Computed values

compound, symmetry, theory, result
Mg30MnFeO32, P4/mmm, r²SCAN+U, site moments (Mn) 4.19 μB; site moments (Fe) -3.39 μB
NiP4O11 (nickel ultraphosphate), P21/c, r²SCAN+U, site moments (Ni) 1.75 μB
LuFe2Si2, I4/mmm, r2SCAN, site moments (Fe) 2.55 μB; site moments (Si) -0.05 μB
KPb2CeBr8, P2/m, r²SCAN+U, site moments (Ce) 1.01 μB